First-principles data

According to WC, the (11-20) surface of HgSnCO in R3m (7.2 Å film) (remark: doubtful: it includes the strain energy of another functional's geometry) has a surface energy of 1.38 J/m².

According to PET-MAD-S 1.6 (machine-learned potential), MgCdZn2Se4 in Pm has an energy of mixing from CdZnSe2 and MgZnSe2 in the P3m1 structure of -0.016 meV/atom.